Calculated properties

Crystal & Case & Functional & Remark & Result \\
\hline
CH$_{3}$CHO(ads) → CH$_{3}$CO(ads) + H(ads) on Ni-terminated δ-Ni$_{2}$Si(100) (axes b < a < c) & - & RPBE//rev-vdW-DF2 & - & barrier height from the adsorbed reactant to the transition state 0.30 eV; saddle-point energy with respect to the gaseous reactant -0.03 eV \\
amorphous Ga-Zn oxide (Ga:Zn = 1:2) & Ga atom (with a share of the trapped electrons; neighbours O at 1.86, 1.88 and 2.12 Å; nearest metal Zn at 2.49 Å; 1.48 Å from the defect) at an O vacancy (charge 0; the missing O was bonded to 1 Ga and 2 Zn; nearest metals Zn at 1.4 Å, Ga at 1.5 Å, Zn at 2.2 Å, Ga at 3.2 Å and Ga at 3.5 Å) & r²SCAN & not checked against measurements; a learned potential made the glass; with the core hole its sign may differ & initial-state Ga 1s core-level binding energy shift relative to the Ga average in the defect-free film 0.04 eV; initial-state Ga 1s core-level binding energy shift relative to the same atom in the defect-free structure 0.29 eV \\
amorphous HfO2 on amorphous InGaZnO4 & O atom (bonded to 1 Ga at 1.84 Å and 2 In at 2.12 to 2.17 Å; 5.5 Å from the defect's centre; 3.4 Å into the amorphous InGaZnO4 from the interface) at an O vacancy (charge 0; 6.5 Å into the amorphous InGaZnO4 from the interface) in a stack & r2SCAN ΔSCF on HSE06 geometries & atoms' shifts narrowly missed their lab check; one small model of the interface & O 1s BE shift vs. the same atom without the defect -0.08 eV \\
O-covered Cu(100) at a coverage of 23.7 O atoms/nm², starting from the clean surface & 1.01 nm² cell & r2SCAN+rVV10 & a rebuilt layer, which a real surface needn't reach; from a provisional projection; its electronic state is in doubt; r2SCAN+rVV10's magnetism here may be an artefact & pre-modification mean ICOHP of intact back bonds to Cu for lifted surface Cu coordinated by 2 added O -0.94 eV; ⟨ICOHP⟩ of intact backbonds to Cu after modification (lifted surface Cu bound to 2 added O) -0.52 eV \\